DFT results

ordered Mg₀.₂Cd₀.₈Se₀.₂Te₀.₈(010) surface (No. 8), 9.1-Å-thick slab
functional: TM
theoretical VBM–CBM gap: 1.8 eV

Pt3Al (Pm-3m)
functional: LDA
electronic density of states near the Fermi level (within about 0.4 eV): 0.607 states/eV per atom